a 6-atom Nb cluster on bare β-Si3N4(0001), unreacted with the surface
functional: r2SCAN+rVV10
remark: this method missed its lab check; an atom lies within the surface; the surface is metastable, as it has a lower form; the flat form isn't level
energy of the heaped or upright form relative to the flat-lying form: -0.04 eV

threefold-coordinated Ge atom bonded to two Ge and one O, close to the HfO$_{2}$/Ge(001) interface, 0.4 Å into the Ge from interface 2, the lower (001) face of Ge against HfO2, total charge 0, reaction: Ge• + H2O → Ge-OH + H
functional: HISS
remark: one path at one site in one model; the released atom ends up bonded, not free; may include a change elsewhere in the stack; more than one step, with one saddle converged; not checked against measurements
saddle-point energy relative to the neutral dangling bond and H$_{2}$O at infinite separation: 0.90 eV

Y,Gd-codoped t-ZrO$_{2}$ (P42/nmc) with 3.12% Y and 3.12% Gd on the cation sublattice and 1.56% of O sites vacant for charge compensation, unstressed, disorder represented by a single Zr$_{30}$YGdO$_{63}$ quasirandom cell
functional: r2SCAN+rVV10
average Born effective charge of Y: 3.99 e
average Born effective charge of Zr: 5.42 e
average Born effective charge of Gd: 4.07 e
average Born effective charge of O: -2.71 e

amorphous In-Zn oxide (In:Zn = 1:5), O atom (bonded to 2 In and 2 Zn at 1.90 to 2.18 Å), defect-free, quenched sample 5
functional: LAK on r2SCAN geometries
remark: such values missed their lab check; a learned potential made the glass
¹⁷O quadrupolar coupling constant C_Q: -2.46 MHz